r2SCAN+rVV10 predicts that C15H12O5 (P-1) has an effective mass of electrons of 3.90 m0. r2SCAN+rVV10 gives As2 Cs2 Ga2 O1 (C2/m) an effective mass of electrons of 0.31 m0. r2SCAN+U gives C2 Cr2 Li3 O14 P2 (P1) an effective mass of electrons of 6.90 m0. r2SCAN+U+rVV10 predicts that CsTlV2Br8 (R-3) has an effective mass of electrons of 11.00 m0. r2SCAN+rVV10 predicts that ordered W0.75Mo0.25TeSe (P-6m2) has an effective mass of electrons of 0.71 m0. r2SCAN+rVV10 gives Ba2 F2 Te1 (I4/mmm) an effective mass of electrons of 0.75 m0. r2SCAN+rVV10 gives Bi1 Li1 O4 Pb2 (Pmmn) an effective mass of electrons of 0.63 m0. r2SCAN+rVV10 gives Cl6 Cu1 Pt1 (C2/m) an effective mass of electrons of 19.00 m0. r2SCAN+U predicts that Co1 K2 O4 Sn1 (I-4) has an effective mass of electrons of 0.40 m0. r2SCAN+rVV10 predicts that F10 Mg1 Te2 (Ibam) has an effective mass of electrons of 1.60 m0. r2SCAN+U gives Ag2 Br6 U1 (R-3) an effective mass of electrons of 14.00 m0. r2SCAN+U predicts that Ga1 Mn2 O6 Zn1 (P1) has an effective mass of electrons of 1.20 m0.